Crystal, Space group, Case, Method, Remark, Computed band gap [eV], measured
YbB6, Pm-3m, -, hybrid DFT (HSE06), 4f levels left out, 0.19, "band gap 0.3 eV (approximate, B 2p to Yb 5d)"
Ta4AlSi, I422, -, HSE12s, -, 0.00, -
La2Pt8Cu2AlGa3, Pm, -, DFT (r2SCAN), -, 0.00, -
NaAg2Cl3 (100), I4/mmm, 9.7 Å thick, DFT (r2SCAN), -, 2.07, -
Pu2Rh2In, P4/mbm, -, hybrid DFT (HSE06), -, 0.00, -
HgSe, Pmmn, -, hybrid DFT (HSE06), -, 0.33, HgSe (F-43m): band gap 0.0 eV (zero-gap material)
Mg5La6Ag (010), Cmmm, 16.5 Å thick, DFT (r2SCAN), -, 0.00, -
Ir2NiGe4, -, "thin (001)-oriented layer, thickness ≈ 11 Å, indices referred to the ordered cell", hybrid DFT (HSE06), -, 0.00, -
Bi3Sb3S2Te7, P1, "sheet, 1 layer", HSE06+D3, -, 1.40, -
La2Fe2CoPtB4, C222, -, hybrid DFT (HSE06), -, 0.00, -
KCl2, C2/m, -, PBEsol+D3(BJ), -, 3.01, -
Mn4FeNi5 (101), P4/mmm, 10.7 Å thick, hybrid DFT (HSE06), -, 0.00, -
Au2CuSn3, C2/m, -, r2SCAN+SOC, -, 0.00, -
CuNi3Al6, Amm2, -, hybrid DFT (HSE06), -, 0.00, -
Hf2Ni3Cu4, C2/m, "(001) surface, 6.0 Å film", hybrid DFT (HSE06), -, 0.00, -
SrMg2CrN4 (110), Pmn21, 8.8 Å thick, r2SCAN+rVV10, -, 1.87, -